Calculated properties

Within GFN1-xTB (tight binding), ordered Hf0.25Ti0.75Se2 [C2/m, monoclinic] (remark: doubtful: it relaxed to a cell whose proportions differ from the given one's by over 8%) is found to have a cell volume per atom of 20.4 Å3/atom.